DFT results

Formula; Symmetry; System; Theory; Result
NaBiCl4; -; sheet, +1% biaxial strain in its plane; MACE-MPA-0 (machine-learned potential); "energy relative to the unstrained structure 0.502 meV per atom; average in-plane stress (tensile positive) 0.154 N/m"
rhombohedral scandium indium hafnium nitride (Sc₂InHf₂N₅); No. 166; +2% [112̄0] uniaxial strain, lateral dimensions fixed; PBE; "energy relative to the unstrained structure 5.232 meV per atom; uniaxial stress (tension positive) 6.466 GPa"
monoclinic Lu-Zr compound LuZr; No. 8; -2.4% [010] uniaxial strain, lateral dimensions fixed; PET-OMAD-S (machine-learned potential); "energy relative to the unstrained structure 4.966 meV per atom; uniaxial stress (tension positive) -2.792 GPa"
monoclinic barium cadmium arsenide (Ba₃Cd₂As₄); No. 12; -1% biaxial strain parallel to (100); CHGNet 0.3.0+D3(BJ) (machine-learned potential); "energy relative to the unstrained structure 0.730 meV per atom; mean in-plane stress (negative in compression) -0.416 GPa"
trigonal Zn₂PCl; No. 156; -3.6% biaxial (0001) strain at constant perpendicular cell length; MACE-MPA-0+D3(BJ) (machine-learned potential); "energy relative to the unstrained structure 30.70 meV per atom; mean in-plane stress (negative in compression) -6.618 GPa"
monoclinic WMoS₂Se₂; No. 6; uniaxial [100] strain of +4.5%; PBE+D3(BJ); "energy relative to the unstrained structure 21.47 meV per atom; uniaxial stress (tension positive) 8.029 GPa"
sphene (calcium titanium silicate); No. 15; +3% biaxial strain parallel to (100); SevenNet-0 (machine-learned potential); "energy relative to the unstrained structure 18.78 meV per atom; mean in-plane stress (negative in compression) 8.023 GPa"
monoclinic tantalum niobium phosphide (TaNb₂P₃); No. 8; uniaxial [010] strain of -4.5%; MACE-MPA-0+D3(BJ) (machine-learned potential); "energy relative to the unstrained structure 33.34 meV per atom; uniaxial stress (tension positive) -15.51 GPa"
zinc-blende ZnS; -; uniaxial [111] strain of -0.75%; PBEsol; "energy relative to the unstrained structure 0.465 meV per atom; uniaxial stress (tension positive) -0.913 GPa"
monoclinic B₈N₇P; No. 8; +1.6% [100] uniaxial strain, lateral dimensions fixed; GFN1-xTB (tight binding); "energy relative to the unstrained structure 4.089 meV per atom; uniaxial stress (tension positive) 12.13 GPa"
GeSiO4; C2; +2.4% uniaxial strain along [100]; PBE; "energy relative to the unstrained structure 1.418 meV per atom; uniaxial stress (tension positive) 1.294 GPa"
L11 NiCu; -; uniaxial [11̄00] strain of -0.8%; EAM (force field); "energy relative to the unstrained structure 0.433 meV per atom; uniaxial stress (tension positive) -1.501 GPa"
trigonal ordered Cd₀.₅Hg₀.₅Te; No. 156; -2% biaxial strain parallel to (0001); LDA; "energy relative to the unstrained structure 6.813 meV per atom; mean in-plane stress (negative in compression) -1.646 GPa"
orthorhombic ordered Sn₀.₅Si₀.₅O₂; No. 65; +1.5% biaxial (001) strain at constant perpendicular cell length; rev-vdW-DF2; "energy relative to the unstrained structure 6.491 meV per atom; mean in-plane stress (negative in compression) 6.458 GPa"
In2Ga2P3Sb; Amm2; +3% shear strain between [001] and [010]; PBEsol; "energy relative to the unstrained structure 2.944 meV per atom; τ 1.270 GPa"
2H-tungsten diselenide; -; uniaxial [112̄0] strain of +3%; LDA; "energy relative to the unstrained structure 10.30 meV per atom; uniaxial stress (tension positive) 5.465 GPa"